DFT results

compound	space group	case	theory	remark	isotropic ⁷⁵As hyperfine coupling a [MHz]	axial ⁷⁵As hyperfine coupling b (A∥ = a + 2b) [MHz]
zinc blende gallium(III) arsenide	F-43m, #216	Sn_Ga–V_Ga pair, charge -1, spin 1/2, about C1 symmetry, nucleus: As with 4 Ga at 2.45 to 2.48 Å, 4.07 Å from the atom with the most spin, the higher in isotropic coupling's size of 2 such	DD-PBE0 on HSE06 geometries	probably depends on the cell's size; sensitive to the k-mesh; the isotropic part lacks core polarization	16.2	18.4